{"compound": "Pt2Cu3Al5", "space_group": "P4/mmm, #123", "method": "EAM (force field)", "remark": "doubtful: it relaxed to a cell whose proportions differ from the given one's by over 8%", "volume per atom [Å^3/atom]": 14.7}
{"compound": "BaHfPb2O6", "space_group": "P4mm, #99", "method": "r2SCAN", "volume per atom [Å^3/atom]": 15.0}
{"compound": "hafnium molybdate", "space_group": "P-3m1, #164", "method": "HSE06+D3", "volume per atom [Å^3/atom]": 16.4}
{"compound": "Ga7AlTe8", "space_group": "P3m1, #156", "method": "vdW-DF2", "volume per atom [Å^3/atom]": 35.1}
{"compound": "Sn2N2BrI", "space_group": "Pmm2, #25", "method": "PET-OMAD-S+D3(BJ) (machine-learned potential)", "volume per atom [Å^3/atom]": 21.4}
{"compound": "TiZrN2", "space_group": "P-6m2, #187", "method": "MS-PBEl", "volume per atom [Å^3/atom]": 10.9}
{"compound": "VAg5", "space_group": "P2/m, #10", "system": "at 3 GPa", "method": "PBEsol", "volume per atom [Å^3/atom]": 16.1}
{"compound": "In7N2P5", "space_group": "I-4m2, #119", "method": "PBEsol", "volume per atom [Å^3/atom]": 22.2}
{"compound": "NiCo3B2", "space_group": "Fmm2, #42", "method": "PBEsol", "volume per atom [Å^3/atom]": 8.4}
{"compound": "KNaBeGeCl6", "space_group": "R3, #146", "system": "+2% biaxial strain in the (0001) plane", "method": "r2SCAN", "volume per atom [Å^3/atom]": 28.3}
{"compound": "UWN4", "space_group": "P4/mmm, #123", "system": "+0.5% biaxial strain in the (001) plane", "method": "SG4", "volume per atom [Å^3/atom]": 10.8}
{"compound": "CdSnAsSb", "space_group": "Cc, #9", "system": "-2% uniaxial strain along [001]", "method": "r2SCAN", "volume per atom [Å^3/atom]": 31.3}